DFT results

We ran rev-vdW-DF2 on W on Se's site beside a vacancy of Se in the same plane in free-standing monolayer 2H-WSe2 (remark: not checked against measurements) and found that its association energy (neutral defects, > 0 is attractive) is 1.02 eV.

We ran DFT-HSE06 on a Mg–As defect pair (Mg_{Si}–As_{Si}) in low quartz (SiO₂) (charge 0, spin 1/2, about C1 symmetry, nucleus: O with 1 Si at 1.61 Å and 1 Mg at 1.90 Å, with the most spin) (remark: HSE06, which gave the structure, may spread the hole too far) and found that its smallest-magnitude principal value of the ¹⁷O hyperfine tensor is 53.8 MHz, its principal component of A(¹⁷O) with the second-largest magnitude is 55.3 MHz, its ¹⁷O A-tensor eigenvalue of largest magnitude is -212 MHz and its core-polarization contribution to the ¹⁷O isotropic hyperfine coupling constant is 74.5 MHz.

When slip by 1/2[1-10] on (111) in NiSi₂ [Fm3̄m] (cut through the narrow interlayer gap, 0.78 Å wide) is calculated with PBEsol on r2SCAN geometries (remark: not checked against measurements), the γ_usf with in-plane atomic positions held fixed and relaxation along the plane normal is 2332 mJ/m².

We ran ωB97M-V without VV10//ωB97X-D3(BJ) on gaseous CaCl (name: calcium monochloride) (remark: not checked against measurements) and found that its static isotropic electronic polarizability α_iso is 18.8 Å3.

When the gas-phase reaction InMe2(OSiH3) → InMe2 + OSiH3 is calculated with a collision-limit estimate on ωB97M(2)//PBE0-D3(BJ) (remark: not checked against measurements), the log10 of the upper limit to the high-pressure-limit rate constant (s⁻¹) at 200 °C is -28.8, the log10 of the upper limit to the high-pressure-limit rate constant (s⁻¹) at 300 °C is -20.5 and the log10 of the upper limit to the high-pressure-limit rate constant (s⁻¹) at 400 °C is -14.7.

We ran RPA@PBEsol//r2SCAN+rVV10 on AlMe3 adsorbed on β-Si3N4(10-10) with 4.5 NH2 and 4.5 NH per nm² (intact molecule, surface coverage 0.76 nm^-2) (remark: not checked against measurements; counts from the monomer, though the vapour can be largely dimers) and found that its adsorption energy E_ads (negative = exothermic) is -1.39 eV.

We ran LAK ΔSCF on r2SCAN geometries on an O atom (neighbours Ga at 1.83 Å (which has 4 O), Ga at 1.85 Å (4 O), Zn at 1.94 Å (5 O); 2.35 Å from the defect) at interstitial H (charge -1; as H on metal; nearest metals Zn at 1.6 Å, In at 2.1 Å, Ga at 2.4 Å, Ga at 3.1 Å and Ga at 3.2 Å) in amorphous InGaZnO_x (In/Ga/Zn molar ratio 1/3/2) (remark: not checked against measurements; a learned potential made the glass; usually not the lowest form at this charge; includes a lasting rearrangement of the glass; without the cell's charged background, about 0.2 eV higher per unit of positive charge) and found that its O 1s binding energy relative to the average for oxygen in the defect-free film is -0.29 eV.

When the gas-phase dissociation Nb(OMe)2⁺ → Nb(OMe)⁺ + OCH3 is calculated with ωB97M-V//ωB97X-D3(BJ) (remark: not checked against measurements), the dissociation energy at 0 K is 4.61 eV.

We ran ωB97M-V//ωB97X-D3(BJ) on the gas-phase dissociation SnEt → Sn + C2H5 (remark: not checked against measurements; an atom's spin-orbit lowering may be too small) and found that its bond dissociation energy at 0 K is 2.04 eV.

We ran r2SCAN with semicore states on an In atom (bonded to 5 O at 2.07 to 2.31 Å) in amorphous In-Ga-Zn oxide (In:Ga:Zn = 2:1:1) (defect-free, quenched sample 4) (remark: such values missed their lab check, which had only other elements; a learned potential made the glass) and found that its ¹¹⁵In NMR quadrupolar coupling parameter C_Q is -255 MHz.

When MoOCl4 adsorbed on amorphous Al₂O₃ surface bearing 7.2 OH groups per nm² (1.11 nm² surface unit cell) is calculated with r2SCAN+rVV10 (remark: not checked against measurements; includes a surface proton's move; one patch of a glass that a learned potential made; the slab has a lower form), the adsorption energy for molecular (undissociated) adsorption, negative if favorable is -1.62 eV.

We ran r2SCAN with semicore states on an O atom (bonded to 1 Ga and 2 Zn at 1.83 to 1.90 Å) in a-InGaZnO₄ at a low density of 5.53 g/cm³ (pristine, quenched model 4) (remark: such values missed their lab check; a learned potential made the glass) and found that its C_Q (e²qQ/h) of ¹⁷O is 5.37 MHz.

We ran ωB97M-V//ωB97X-D3(BJ) on the gas-phase dissociation Zr(vinyl)4⁺ (rearranged) → Zr(vinyl)3⁺ (rearranged) + C2H3 (remark: not checked against measurements) and found that its dissociation energy at 0 K is 3.70 eV.

When a short-circuited Mo(110)/Hf₀.₅Zr₀.₅O₂(001)/Mo(110) capacitor with a polar Pca2_1 film (8 cation planes thick, ordered alloy, bcc Mo strained to fit the film, abrupt single-domain model, polarization counted from cubic fluorite, with 1/2 O removed for each outermost cation at its top interface, polarized toward the top interface) is calculated with r2SCAN+rVV10 (remark: not checked against measurements), the P⊥ (E = 0, mid-film structure, vs. cubic fluorite) is 49.8 μC cm⁻², the electric displacement at the centre of the film is 48.2 μC cm⁻², the mid-film ε⊥ (vs. bulk clamped to the film's in-plane lattice) is 0.1 % and the bulk-averaged out-of-plane polar cation–anion offset Δz_bulk is 0.29 Å.

When the gas-phase protolysis SiCl4 + HN(CH3)2 → SiCl3N(CH3)2 + HCl is calculated with transition-state theory with Eckart tunneling on ωB97M-V//ωB97X-D3(BJ) (remark: this method missed its lab check on rates), the log10 k_HPL at 100 °C (k in cm³/molecule/s) is -19.5, the log10 k_HPL at 200 °C (k in cm³/molecule/s) is -18.4, the log10 k_HPL at 300 °C (k in cm³/molecule/s) is -17.7 and the log10 k_HPL at 400 °C (k in cm³/molecule/s) is -17.2.

We ran rev-vdW-DF2 on an ordered monolayer of the carboxylic acid C13H23F3O2 (R-COOH → RCOO* + H*, R = 12,12,12-trifluorododecyl, H* on a surface anion) on clean Cu₂O(111) (1-molecule cell, 3.23 molecules/nm²) (remark: a non-stoichiometric surface may be more stable; protons moved, so the layer isn't quite the equation's product; includes a rearrangement of the surface) and found that its number of gauche defects in the tails is 0 per cell, its mean number of adsorbate–substrate bonds is 1 per molecule and its d(O_mol–Cu_surf) is 1.86 Å.

We ran r2SCAN+rVV10//rev-vdW-DF2 on Al(CH3)2 adsorbed on Ru(0001) (remark: the same calculation in rev-vdW-DF2 missed its lab check; some starts fell apart, so it may be short-lived) and found that its formation energy with Al(s), CH₄(g) and H₂(g) as reference states is -0.57 eV.

When an Au–Al defect pair (Au_{Si}–Al_{Si}) in Si (charge +1, spin 1/2, about Cs symmetry, nucleus: Al with 3 Si at 2.42 to 2.44 Å and 1 Au at 2.56 Å, part of the defect, 3.98 Å from the atom with the most spin) is calculated with DD-PBE0 on HSE06 geometries, the e²qQ/h of ²⁷Al is 17.0 MHz and the integrated spin magnetization in the atom's Voronoi volume is 0.016 electrons.

We ran DFT-PBEsol on monoclinic HfO₂ (P21/c) alloyed with La and Mo at 12.5% and 6.25% of the metal sites, respectively (unstressed, disorder represented by a single Hf₂₆La₄Mo₂O₆₄ quasirandom cell) (remark: not checked against measurements; the monoclinic phase is strongly distorted) and found that its theoretical band gap (counting any defect levels) is 2.0 eV.

We ran rev-vdW-DF2 on CH3C(CH3)CH3 adsorbed on Al-terminated RuAl(100) (remark: this method missed its lab check) and found that its formation energy relative to CH₄(g) and H₂(g) is 1.86 eV.

When the gas-phase ligand exchange MoCl5 + SiH(CH3)3 → MoHCl4 + SiCl(CH3)3 is calculated with transition-state theory with Eckart tunneling on ωB97M-V//ωB97X-D3(BJ) (remark: not checked against measurements), the common logarithm of the limiting high-pressure reaction probability per collision at 100 °C is -7.7, the common logarithm of the limiting high-pressure reaction probability per collision at 200 °C is -7.3, the common logarithm of the limiting high-pressure reaction probability per collision at 300 °C is -7.0 and the common logarithm of the limiting high-pressure reaction probability per collision at 400 °C is -6.8.

When a B atom (in BF2; bonded to 2 F, and to Co of the surface) of reacted BF3 (split into BF2 (on Co) and F (on Si)) on uncovered (111) face of CoSi₂ with a terminal silicon–cobalt–silicon trilayer (adsorbed at a surface density of 0.91 × 10¹⁴ per cm²) is calculated with r2SCAN on r2SCAN+rVV10 geometries (remark: other products may be lower), the Bader effective charge of boron in the ground state is 1.53 e, the B Bader charge (core-hole state, incl. hole charge) is 1.01 e and the extra electrons in the adsorbate's Bader volumes with the core hole relative to the ground state (overestimate of charge transfer) is 1.15.

We ran rev-vdW-DF2//r2SCAN+rVV10 on bis(dimethylamino)dimethylsilane adsorbed on amorphous HfO2 with 6.7 OH per nm² (1.19 nm² cell) (remark: not checked against measurements; one patch of a glass that a learned potential made) and found that its adsorption energy for molecular (undissociated) adsorption, negative if favorable is -0.95 eV.

When H interstitial in amorphous In-Ga-Zn-O (In:Ga:Zn = 3:2:1) (realization no. 5 of the 174-atom cell) is calculated with DD-PBE0 + transition-state theory with r2SCAN prefactors (remark: a learned potential made the glass; the activation energy is too high, to judge by measurements), the lg(D / cm² s⁻¹) at 100 °C for q = +1 is -14.9, the lg(D / cm² s⁻¹) at 200 °C for q = +1 is -12.1, the lg(D / cm² s⁻¹) at 300 °C for q = +1 is -10.4 and the lg(D / cm² s⁻¹) at 400 °C for q = +1 is -9.2.